PBEsol gives a sheet of GaTe a cell length a of 4.051 Å and a vertical distance between the top and bottom atoms of 4.989 Å.